Simulation summary

substrate-free HfO₂ film 2 cation layers thick, cut parallel to the (001) plane of the tetragonal P42/nmc crystal, pristine surface, fixed symmetry, indexed using lattice parameters 3.6, 3.6 and 5.2 Å by r2SCAN+rVV10 (remark: not checked against measurements; keeps its phase only while its symmetry is held) => average nearest-neighbour bond length in cation plane 1 counted inwards from the surface (mean of upper and lower faces) 2.015 Å
SiO2, recoiling O atom, α-quartz structure, bonded to 2 Si, 180-atom cell at 0 K, kicked along [0.45 0.55 -1 -0.62], 48° from pointing at a bonded neighbour, on a line that passes 0.6 Å from the O atom 4.5 Å ahead by r2SCAN molecular dynamics => max. KE of any other atom (E_PKA = 11.9 eV) 1.3 eV, max. KE of any other atom (E_PKA = 14.3 eV) 1.5 eV, max. KE of any other atom (E_PKA = 17.2 eV) 1.9 eV, max. KE of any other atom (E_PKA = 20.6 eV) 2.3 eV, max. KE of any other atom (E_PKA = 22.6 eV) 2.4 eV, max. KE of any other atom (E_PKA = 24.8 eV) 3.7 eV